Simulation summary

Crystal	Space group	Case	Method	Result
PbZnSeTe	P3m1	on the lattice of PbCdSeTe	LDA	electron effective mass 0.18 m_e
Ga4N3As	Pmm2	+1.5% shear strain between [010] and [100]	r2SCAN	density of states within about 0.2 eV of the Fermi level 0.077 states/eV per atom